Within DFT-HSE06, Al on Si's site next to interstitial H in beta-Si3N4 (P63/m) (charge -1, spin 1/2, about Cs symmetry, nucleus: N with 3 Si at 1.73 to 1.75 Å, 2.46 Å from the atom with the most spin) (remark: this charge is never the stable one) is found to have a smallest-magnitude principal value of the ¹⁴N hyperfine tensor of 2.00 MHz, a ¹⁴N principal hyperfine coupling constant (middle by magnitude) of 2.02 MHz, an A(¹⁴N) principal value (largest in magnitude) of 9.63 MHz and a core-polarization contribution to the ¹⁴N isotropic hyperfine coupling constant of -2.31 MHz.
Silicon incorporated on the aluminum sublattice (Si_Al) in AlN (aluminium nitride) (charge 0, spin 1/2, about Cs symmetry, nucleus: N with 4 Al at 1.87 to 1.88 Å, 3.52 Å from the atom with the most spin) was studied in DFT-HSE06 (remark: this charge is never the stable one), where its smallest-magnitude principal value of the ¹⁴N hyperfine tensor equals 23.5 MHz, its ¹⁴N principal hyperfine coupling constant (middle by magnitude) equals 23.6 MHz, its A(¹⁴N) principal value (largest in magnitude) equals 27.3 MHz and its core-polarization contribution to the ¹⁴N isotropic hyperfine coupling constant equals -0.63 MHz.
Within DFT-HSE06, the vacancy-vacancy pair (V_O–V_O) in sinoite (disilicon dinitride oxide) (charge +1, spin 1/2, about Cs symmetry, nucleus: N with 3 Si at 1.69 to 1.75 Å, 1.69 Å from the atom with the most spin, mean of 2 alike) (remark: this charge is never the stable one) is found to have a smallest-magnitude principal value of the ¹⁴N hyperfine tensor of 9.06 MHz, a ¹⁴N principal hyperfine coupling constant (middle by magnitude) of 9.27 MHz, an A(¹⁴N) principal value (largest in magnitude) of 17.5 MHz and a core-polarization contribution to the ¹⁴N isotropic hyperfine coupling constant of -2.54 MHz.
Within DFT-HSE06, the vacancy-aluminum pair (V_Ga–Al_Ga) in GaN (gallium(III) nitride) (charge -2, spin 1/2, about C1 symmetry, nucleus: N with 3 Ga at 1.92 to 1.93 Å, with the most spin) is found to have a smallest-magnitude principal value of the ¹⁴N hyperfine tensor of -0.68 MHz, a ¹⁴N principal hyperfine coupling constant (middle by magnitude) of -0.74 MHz, an A(¹⁴N) principal value (largest in magnitude) of 116 MHz and a core-polarization contribution to the ¹⁴N isotropic hyperfine coupling constant of -39.5 MHz.